Simulation summary

compound & space group & case & functional & result \\
\hline
InGa3AsSb3 & Cm & - & hybrid DFT (HSE06) & DOS near E_F (about ±0.4 eV) 0.352 states/eV per atom \\
full-Heusler TiCo2Ga & - & Sc_Ti defect, 1 in every 8 substituted & DFT (PBEsol) & DOS near E_F (about ±0.4 eV) 0.577 states/eV per atom; spin polarization near the Fermi level 38.25 %; total magnetization of the cell 6.875 Bohr magnetons; max. atomic spin moment m_s 0.532 Bohr magnetons \\
AlB2-type ZrB2 & P6/mmm & Sb substituting for Zr, 1 in 8 & hybrid DFT (HSE06) & DOS near E_F (about ±0.4 eV) 0.139 states/eV per atom \\
HfZrNbN2 & R3m & B_N defect (next to 3 Hf and 3 Zr), 7.14% B-doped & hybrid DFT (HSE06) & DOS near E_F (about ±0.4 eV) 0.277 states/eV per atom \\
LaYSbBi & R3m & As_Sb defect, 1 in every 7 substituted & r2SCAN+SOC & DOS near E_F (about ±0.4 eV) 0.162 states/eV per atom \\
titanium diboride & P-3m1 & Zr_Ti defect, 1 in every 18 substituted & DFT (LDA) & DOS near E_F (about ±0.4 eV) 0.138 states/eV per atom \\
TaNb2C3 & C2/m & - & DFT (PBEsol) & DOS near E_F (about ±0.4 eV) 0.334 states/eV per atom \\
RhPt4Al5 & P4/m & - & DFT (PBEsol) & DOS near E_F (about ±0.4 eV) 0.370 states/eV per atom \\